Computed values

formula & space group & system & method & remark & result \\
\hline
Y4CNSe2 & P2/m & neutral N vacancy, 32-atom cell, from the pure elements & PET-MAD-S 1.6 (machine-learned potential) & - & E$_f$ 4.09 eV \\
Ti2PS2 & R-3m & sheet, 1 layer & vdW-DF3-opt2 & - & calculated energy band gap 0.00 eV \\
rhombohedral Mg$_9$SrY$_2$ & R$\bar{3}$m, rhombohedral & neutral Mg-on-Y antisite (Mg$_{\mathrm{Y}}$), 48-site supercell & r2SCAN & - & average outward relaxation of the first-neighbor shell around the defect -0.001 Å; maximum host-atom displacement 0.045 Å \\
USb2 & P4/nmm & P substituting for Sb (5-fold site), 1 in 16 & TASK & doubtful: the result may have an error that comes from the set-up or the analysis & net μ$_{spin}$ per cell 0.144 μB \\